DFT results

1. monoclinic SeTe$_5$ in P2, (100)-oriented surface, 5.8-Å-thick slab: HSE06@PBE calculated min. direct gap 1.282 eV
2. ZrHfO4 in I-4m2, (100) surface, 4.0 Å film: HSE06 calculated min. direct gap 6.402 eV
3. wurtzite CdS, (11$\bar{2}$0)-oriented surface, 8.3-Å-thick slab: HSE06@PBE calculated min. direct gap 2.802 eV; vs observed: bulk CdS (P63mc): band gap 2.4 eV (bulk)
4. 1T-HfS$_2$ in P$\bar{3}$m1: PBE0@PBE calculated min. direct gap 3.451 eV
5. monoclinic ordered Ge$_{0.75}$Si$_{0.25}$ in C2/m, (100)-oriented surface, 19.5 Å film with H-terminated surfaces: r²SCAN calculated min. direct gap 0.905 eV
6. trigonal AlN$_3$ScY in P3m1, (11$\bar{2}$0)-oriented surface, 7.9-Å-thick slab: PBE calculated min. direct gap 0.960 eV
7. PbSO3 in P21/m, (010) surface, 5.3 Å film: r2SCAN+rVV10 calculated min. direct gap 3.796 eV
8. WMoS3Se in Cm: HSE06@PBE calculated min. direct gap 1.938 eV